Calculated properties

| compound | space group | functional | electron effective mass in the ab plane [m0] | effective electron mass in the c direction [m0] |
|---|---|---|---|---|
| Rb3Pb2Br5Cl2 | I4/mmm | r2SCAN+rVV10 | 0.21 | 25 |